Calculated properties

Compound & Case & Functional & Remark & Quadrupole coupling C_Q of ¹⁷O [MHz] & Field-gradient asymmetry η \\
\hline
amorphous InGaZnO4 of low density (5.53 g/cm³) & O atom (bonded to 3 In and 1 Ga; 3.65 Å from the defect) at an O vacancy (charge 0; the missing O was bonded to 3 In and 1 Ga; nearest metals In at 1.5 Å, Ga at 1.8 Å, In at 2.6 Å, In at 2.7 Å and Ga at 3.2 Å) & r2SCAN & such values missed their lab check; a learned potential made the glass; includes a lasting rearrangement of the glass & 1.40 & 0.54 \\